First-principles data

ordered MnHg<sub>0.5</sub>Cd<sub>0.5</sub> (P4/mmm), double counting: following, bands: r2scan, kelvin: 600 by r²SCAN+DMFT at 600 K → magnetic-ion character at the poorer band edge in DMFT, set to 0 if gapless or if a wide band determines the gap 0.00 %
Pd<sub>3</sub>Co<sub>6</sub>C (P6<sub>3</sub>/mmc), double counting: fixed, bands: r2scan, kelvin: 600 by r²SCAN+DMFT at 600 K with a fixed double counting → magnetic-ion character at the poorer band edge in DMFT, set to 0 if gapless or if a wide band determines the gap 0.00 %, average long-lived magnetic moment of the Co atoms from DMFT 0.99 μB